Computed values

1. ferroelectric Pca2_1 HfO$_2$(111) film sandwiched between Ru(0001) electrodes under short-circuit conditions, 10 cation planes thick, hcp Ru strained to fit the film, abrupt single-domain model, polarization counted from cubic fluorite, planes counted from the interface that the polarization points away from: r²SCAN+rVV10 (remark: not checked against measurements) out-of-plane polar off-centering of cations relative to anions in cation plane 1 0.15 Å, out-of-plane polar off-centering of cations relative to anions in cation plane 2 0.18 Å, out-of-plane polar off-centering of cations relative to anions in cation plane 3 0.17 Å, out-of-plane polar off-centering of cations relative to anions in cation plane 4 0.17 Å, out-of-plane polar off-centering of cations relative to anions in cation plane 5 0.17 Å, out-of-plane polar off-centering of cations relative to anions in cation plane 6 0.17 Å
2. neodymium-doped HfO$_2$, antipolar orthorhombic phase (Pbca), 6.25% of cation sites doped, 1.56% of oxygen sites vacant as compensation, epitaxially strained to the (001) plane of the polar phase at -2% biaxial strain, in its own lowest-energy orientation, single Hf$_{30}$Nd$_2$O$_{63}$ SQS: DFT-r2SCAN (remark: not checked against measurements) total energy difference with respect to the Pca2_1 ferroelectric film -37.2 meV per formula unit
3. monoclinic (P21/c) Hf0.5Zr0.5O2 with Al on 6.25% of the cation sites and Ta on 6.25% of the cation sites, clamped to the polar phase's (001) plane at 0% biaxial strain, in its own lowest orientation, one quasi-random Hf14Zr14Al2Ta2O64 cell: r²SCAN+rVV10 mean Z* of Al 3.50 e, mean Z* of Hf 5.16 e, mean Z* of Zr 5.24 e, mean Z* of Ta 6.25 e, mean Z* of O -2.58 e
4. Si-rich a-SiN:H with 13 at.% H (Si$_{52}$N$_{56}$H$_{16}$ model), reaction Si-H + HBr → Si-Br + H2 of one molecule with one Si-H bond, attack at Si bearing 1 H and 3 N, leaving H attached to 1 Si, at one 1.48 Å bond selected for a low-energy TS: transition-state theory on r²SCAN+rVV10 (remark: not checked against measurements; the glass is a bond-switching model; no tunnelling or back reaction) log10 of the pre-exponential factor in s⁻¹ at 900 °C, including the zero-point contribution 12.8